DFT results

Within r²SCAN-D4//ωB97X-D3(BJ), dissociative electron attachment to gas-phase SiH2(vinyl) yielding C2H3⁻ and neutral SiH2 (remark: not checked against measurements) is found to have a thermochemical reaction threshold ΔE(0 K) of 2.91 eV. Within hybrid DFT (HSE06), an O dangling bond (backed by one Si) near the interface of SiO2 on Si(001) (model 2) (3.4 Å into the amorphous SiO2 from interface 2, total charge 0, reaction: O-H → bare O + H in a nearby bond) (remark: one path at one site in one model; an end point may not be fully relaxed; the path dips below its end; not checked against measurements) is found to have an E_a,rev of 0.46 eV and a reaction energy, ΔE of 3.26 eV. Within r²SCAN on r²SCAN+rVV10 geometries, a Mg atom (bonded to 6 C, and to 2 O of the surface) of intact adsorbed MgCp2 on a-HfO2 functionalized with OH at 6.7 groups/nm² (coverage 0.84 per nm²) (remark: one small patch, and a learned potential made the glass; partly dissociated, with a bond stretched by over 18%) is found to have a net Bader charge of the magnesium atom in the ground state of 1.68 e, a q_Bader(Mg) with the core hole (hole charge included) of 2.16 e and a gain in QTAIM electron population of the adsorbate due to the core hole (exaggerates the charge transfer) of 0.16. Within TASK, a-HfO2/a-InGaZn4O7 interface with a nearby oxygen vacancy (4.0 Å into the amorphous InGaZn4O7 from interface 2, at a site bonded to 1 Ga + 2 Zn) (remark: one site in one model; includes a wider rearrangement of the stack; not converged with the cell's size; a lower structure may be missing; the same calculation in HSE06 missed its lab check) is found to have an effective U for charge state +1 of -0.56 eV. Within hybrid DFT (HSE06), Si on Ga's site next to a vacancy of Ga in InGaZnO4 in P2/m (Ga and Zn ordered in rows, charge -1, spin 1/2, about C1 symmetry, nucleus: Si with 4 O at 1.60 to 1.68 Å, part of the defect, 5.35 Å from the atom with the most spin) (remark: this charge is never the stable one; the isotropic part lacks core polarization) is found to have a ²⁹Si isotropic hf coupling (A_xx + A_yy + A_zz)/3 of 0.03 MHz and a silicon-29 dipolar hyperfine coupling constant (A∥ − A_iso)/2 of -0.08 MHz. The reaction hexyne → C6H9* + H* (by C-H scission, on the surface's metal atoms; hexyne = 3-hexyne) on clean TiN(100) surface (1.16 nm² cell) was studied in RPBE//r²SCAN+rVV10 (remark: r2SCAN+rVV10 missed its lab check on barriers), where its E_TS − E_IS, with the adsorbed state as initial state (IS) equals 1.32 eV and its transition-state energy referenced to the reactants at infinite separation equals 1.65 eV. the aqueous cleavage of the Ge-O bond of Ge(OH)3-OGe(OH)3 (a cluster model of GeO2) by NH2OH (by its O) (3 further explicit waters, etchant at 1 mol/L, associative path) was studied in LC-ωPBE-D3(BJ)/SMD//B3LYP-D4 (remark: this method missed its lab check), where its ΔG of the reactant complex vs. separated reactants (25 °C) equals 13.4 kJ/mol, its G(TS1) − G(separated reactants) for Ge–O formation at 25 °C equals 31.0 kJ/mol, its ΔG for forming the first intermediate, an adduct, from the separate reactants at 25 °C equals 11.1 kJ/mol, its relative free energy of the second transition structure (H transfer) at 25 °C, with the sum of the isolated reactants set to zero equals 56.0 kJ/mol, its Gibbs free energy of the second intermediate (adduct) relative to the separated reactants at 25 °C equals 48.2 kJ/mol and its Gibbs energy ΔG of the Ge–O bond-breaking transition state TS3 at 25 °C referenced to infinitely separated reactants equals 57.7 kJ/mol. Within B2GP-PLYP-D3(BJ)//ωB97X-D3(BJ), electron-impact cracking of GeCl(OH)3 gas to GeCl(OH)2⁺ + OH + 2e⁻ (remark: not checked against measurements) is found to have a thermochemical reaction threshold ΔE(0 K) of 12.29 eV. thermal atomic layer deposition of Ni2Si on the Ni-terminated (100) surface of δ-Ni2Si (lattice parameters b < a < c) by sequential exposure to Ni(CO)4 and SiH2I2 (doses: 10 Pa for 2 s then 100 Pa for 10 s, with 5 s purges) was studied in a mean-field microkinetic model on r²SCAN+rVV10//rev-vdW-DF2 (worse than guessing on published processes) (remark: this model missed its lab check; growth from the precursor alone may be false; the model has no sink for the precursor's carbon, so any that stays limits growth; some by-products' volatility is assumed; saturation is unsure, as dense layers rebuild the surface; unlimited, CVD-like growth from an endless supply of gas, off the film's composition, with solid C favoured), where its net number of Ni atoms deposited per unit area per cycle at 100 °C equals 690 atoms/nm², its net number of Si atoms deposited per unit area per cycle at 100 °C equals 1400 atoms/nm², its net number of Ni atoms deposited per unit area per cycle at 200 °C equals 23000 atoms/nm² and its net number of Si atoms deposited per unit area per cycle at 200 °C equals 46000 atoms/nm². Within binary-encounter-Bethe (BEB) theory on Hartree-Fock orbitals with an ωB97M-V threshold, gaseous GaCl (name: gallium monochloride) (remark: not checked against measurements) is found to have an electron kinetic energy at the ionisation cross-section peak (E_peak) of 66 eV. Within HSE06 ΔSCF on r²SCAN geometries, the V_Si–V_O complex in sinoite (Si2N2O) (charge -2, atom: N with 2 Si at 1.62 Å, 1.9 Å from the defect) (remark: such values missed their lab check) is found to have a N 1s core-level shift relative to the perfect crystal of -4.20 eV. Within PBEsol on HSE06 geometries, the V_Ga–F_O complex in monoclinic Ga2O3 (charge -1, spin 1/2, on the Ga site with 4 O at a mean 1.84 Å and the O site with 3 Ga at a mean 1.91 Å, about Cs symmetry, nucleus: Ga with 6 O at 1.91 to 2.09 Å, 1.97 Å from the atom with the most spin, mean of 2 alike) (remark: the isotropic part lacks core polarization) is found to have a ⁶⁹Ga isotropic hyperfine coupling of -91.5 MHz and an axial hyperfine coupling constant b of ⁶⁹Ga (with A∥ = a + 2b) of -0.43 MHz. Within DFT-LDA, a periodic (001) heterostructure of alternating SrTiO3 and BaZrO3 perovskite layers (3 and 1 cation planes in turn, stress-free, space group Pc, pseudocubic axes a ≤ b, single domain at 0 K and fixed strain) (remark: the same calculation in r2SCAN+rVV10 missed its lab check; the cell is polar, so this may be a frozen ferroelectric's response; omits the quantum motion that keeps real SrTiO3 non-polar) is found to have a dielectric constant perpendicular to the layers from a finite difference between ±1 MV/cm of 78.7, a polarization induced by 1 MV/cm (normal to the layers, in the stiffer sense) of 6.24 μC/cm², an energy density stored at 1 MV/cm (normal to the layers, in the stiffer sense) of 3.02 J/cm³, a polarization induced by 1 MV/cm (normal to the layers, in the softer sense) of 7.51 μC/cm² and an energy density stored at 1 MV/cm (normal to the layers, in the softer sense) of 3.81 J/cm³. Within r²SCAN+rVV10, H2O2 on chlorinated rutile TiO2(110) (2.6 terminal Cl and 2.6 bridging Cl per nm²) (coverage 0.87 per nm², intact) (remark: at best metastable, as a reacted form is lower in r2SCAN+rVV10) is found to have a shortest O(adsorbate)-Ti(surface) bond length of 2.35 angstrom, a length of the shortest O-H···Cl H-bond, measured from the adsorbate H atom to the acceptor of 2.39 angstrom, a largest change in O-H bond length on adsorption of 0.015 angstrom and a largest O-O bond length change, adsorbed minus free molecule of 0.006 angstrom. Within DFT (r2SCAN), the P_Ga defect in ZB GaAs (in its lowest form at each charge) is found to have a trap level E_t − E_v (2+/+) of 0.42 eV, a pressure coefficient of the (+2/+1) transition level relative to the valence band maximum of 12 meV/GPa and a pressure coefficient of the depth of the (+2/+1) charge transition level below the conduction band edge of 99 meV/GPa. an MFM capacitor at V = 0 (film: Pca21 Hf0.5Zr0.5O2 (001), both electrodes: Ag (111)) (8 cation planes thick, ordered alloy, fcc Ag strained to fit the film, abrupt single-domain model, polarization counted from cubic fluorite) was studied in r²SCAN+rVV10 (remark: not checked against measurements), where its out-of-plane polarisation at the film centre normalised to the bulk value equals 110 %. An F atom (bonded to N of the surface; accepting an H bond from O) of reacted F2 (split into HF (with H from the slab, with no bond to the surface) and F (on N)) on β-Si3N4(0001) with 6.0 OH and 6.0 NH per nm² (coverage 0.67 per nm²) was studied in HSE06 ΔSCF on r²SCAN+rVV10 geometries (remark: not checked against measurements; the surface is metastable, as it has a lower form; other products may be lower; less sure, as electrons probably drifted into a level that the hole pulls down), where its F 1s core-electron binding energy shift (ΔCEBE) relative to F bound to F in an isolated F2 molecule equals -4.79 eV. An O atom (neighbours Zn at 2.01 Å (which has 4 O), Zn at 2.05 Å (4 O), In at 2.18 Å (6 O), In at 2.19 Å (6 O)) in amorphous oxide of In and Zn in the atomic ratio 1:1 (defect-free, quenched sample 1) was studied in DFT (r2SCAN) (remark: not checked against measurements; a learned potential made the glass), where its ΔE_B(O 1s, initial state) with respect to the pristine-film O average equals -0.23 eV. The Pd_i defect in MgO in Fm-3m was studied in DD-RSH-CAM (remark: a lower state may be missing; a charge may not be stable; this method missed its lab check), where its minimum stable charge q_min equals -1 e. Within r²SCAN+rVV10, a surface W atom (bonded to 10 W, and to N of the adsorbate; 0.1 Å above the adsorbate-free surface's top heavy atom; one of 2 alike) beside intact adsorbed imidazole on W(110) (clean surface) (coverage 0.88 per nm²) is found to have a shortest W–W bond length of 2.67 angstrom, a largest bonded W–W distance of 3.19 angstrom and a bond length between surface W and adsorbate N of 2.14 angstrom. A full inhibitor layer of (3-aminopropyl)triethoxysilane (bound by APTES + OH* → SiC9H22NO3* + H2O) on amorphous Al2O3 with 7.2 OH per 100 Å² of surface (1.11 nm² cell, 2.7 molecules per nm²) was studied in r²SCAN+rVV10 (remark: another form of the layer is likelier; one patch of a glass that a learned potential made; some protons have moved; the full layer is unfavourable at 200 °C and 100 Pa; the slab has a lower form), where its mean interatomic distance of the N-Al bonds to the surface equals 2.01 angstrom, its mean Bader charge of the largest adsorbed fragment of a molecule equals -0.56 e and its change in the cell's dipole moment from the uninhibited surface (positive if its positive end points outward) equals 0.62 e Å. Within hybrid DFT (HSE06), the Pt_Si defect in low quartz (SiO2) (charge +1, spin 1/2, about C2 symmetry, nucleus: Si with 4 O at 1.59 to 1.68 Å, 3.15 Å from the atom with the most spin, mean of 2 alike) (remark: the ground state is unsure) is found to have an integrated spin magnetization in the atom's Voronoi volume of -0.001 electrons, a PAW-sphere s spin population of the atom of -0.001 electrons and a PAW-sphere p spin population of the atom of -0.002 electrons. Within PBEsol + a Boltzmann size-effect model, CrB-type ZrSi (averaged over orientations, single crystal with fully diffuse surfaces) (remark: not checked against measurements; its bulk resistivity comes from a calculation that missed its lab check) is found to have a ρ(295 K) of a square wire, w = h = 5 nm of 58.0 micro-ohm cm, a ρ(295 K) of a square wire, w = h = 10 nm of 35.0 micro-ohm cm, a ρ(295 K) of a square wire, w = h = 20 nm of 23.2 micro-ohm cm and a ρ(295 K) of a square wire, w = h = 50 nm of 16.1 micro-ohm cm. Within scalar-relativistic r²SCAN, an isolated O⁰–Re⁰ atom pair (lowest electronic state found, relative to the separate atoms) (remark: not checked against measurements; lacks spin-orbit coupling, which matters here) is found to have an interatomic potential at 0.8 Å of 145.1 eV, an interatomic potential at 0.9 Å of 80.72 eV, an interatomic potential at 1 Å of 44.22 eV, an interatomic potential at 1.1 Å of 22.24 eV, an interatomic potential at 1.2 Å of 9.124 eV and an interatomic potential at 1.3 Å of 1.466 eV. the gas-phase reaction GaEt3 + H2S → GaEt2(SH) + C2H6 was studied in CCSD(T)//PBE0-D3(BJ) (remark: not checked against measurements), where its reaction enthalpy ΔH_r at T = 298 K equals -122.7 kJ/mol. Within HSE06 + Boltzmann transport with a constant mean free path, Heusler Cu2TiIn in Fm-3m (r2SCAN structure) (remark: not checked against measurements) is found to have a Δρ_⊥/ρ_0 (orbital, averaged over three axes, Bλ = 100 T·nm) of 0.17 %, a Δρ_⊥/ρ_0 (orbital, averaged over three axes, Bλ = 1000 T·nm) of 9.9 %, an orbital magnetoresistance with field parallel to current (average of three axes, B times mean free path = 100 T nm) of 0.26 % and an orbital magnetoresistance with field parallel to current (average of three axes, B times mean free path = 1000 T nm) of 14 %. An O atom (neighbours Ga at 1.87 Å (which has 4 O), Ga at 1.88 Å (4 O), Zn at 2.16 Å (5 O); 1.51 Å from the defect) at an O vacancy (charge +2; the missing O was bonded to 2 In, 1 Ga and 1 Zn; nearest metals Zn at 1.9 Å, Ga at 2.0 Å, In at 2.4 Å, In at 2.6 Å and Ga at 3.3 Å) in amorphous In-Ga-Zn oxide (In:Ga:Zn = 2:1:2) (1 eV broadening, energy scale calibrated to ZnO's measured peak) was studied in r²SCAN with half a core hole (remark: such values missed their lab check; a learned potential made the glass), where its O K-edge onset energy (σ = 0.25 Mb) equals 532.12 eV, its O K-edge XAS centroid (528–548 eV) equals 538.66 eV, its photon energy of the 1st of 3 absorption maxima at the oxygen K edge equals 534.9 eV, its photon energy of O K-edge absorption peak 2 of 3 equals 539.0 eV and its hν at O K-edge XAS peak 3 of 3 equals 540.9 eV. Within ωB97X-D3(BJ), gaseous ZrMeF (name: fluoro(methyl)zirconium) (remark: a ground state's spin is unsure) is found to have a Hirshfeld atomic charge of Zr of 0.52 e, a q_Hirshfeld(CH₃) of -0.23 e, a Hirshfeld atomic charge of F of -0.29 e, a spin population (Hirshfeld) of the zirconium atom of 1.93, an integrated Hirshfeld spin density on the methyl group of 0.05 and a spin population (Hirshfeld) of the fluorine atom of 0.02. CCN adsorbed on Al-terminated γ-TiAl(110) was studied in rev-vdW-DF2, where its shortest adsorbate-to-substrate C–Al bond distance equals 2.09 angstrom, its shortest adsorbate-to-substrate C–Ti bond distance equals 2.14 angstrom, its shortest adsorbate-to-substrate N–Al bond distance equals 1.98 angstrom, its shortest adsorbate-to-substrate N–Ti bond distance equals 2.08 angstrom, its intra-adsorbate C–C bond length equals 1.43 angstrom and its C–N bond length in the adsorbate equals 1.41 angstrom. Within optB88-vdW//rev-vdW-DF2, the reaction Ta(N(CH3)2)3(NH)* → Ta(N(CH3)2)3N* + H* on N-terminated ε-TaN(10-11) (remark: the same calculation in rev-vdW-DF2 missed its lab check) is found to have an activation barrier relative to the adsorbed reactant of 1.30 eV. Vacancy-mediated Cu diffusion in Ti2AlC in P6_3/mmc (on Al's site, paired with a vacancy of Al) was studied in DFT (r2SCAN), where its net atomic charge of Cu from Bader analysis, lowest-energy state equals -1.26 e, its local magnetic moment on Cu in the most stable configuration equals 0.0 μB, its defect relaxation volume in the ground state equals -2.2 Å³, its minimum Cu-Al distance in the ground state equals 2.78 angstrom and its minimum Cu-Ti distance in the ground state equals 2.79 angstrom. O on C's site in 4H-SiC in P63mc (4H polytype, charge +1, spin 1/2, on the hexagonal site of C, about Cs symmetry, nucleus: C with 4 Si at 1.85 to 1.88 Å, 1.85 Å from the atom with the most spin) was studied in DD-PBE0 on HSE06 geometries, where its ¹³C Fermi contact term a equals 1.42 MHz, its b(¹³C) (where A∥ = a + 2b) equals 3.36 MHz and its integrated spin magnetization in the atom's Voronoi volume equals 0.037 electrons.